Calculations on Mo2GaC [No. 187] with DFT (r2SCAN) yield an electronic DOS in a window of about ±0.2 eV centered on the Fermi energy of 0.570 states/eV per atom, a ⟨vF⟩ of 3.829 10⁵ m/s and an E − E(P63/mmc) of 64.46 meV per atom.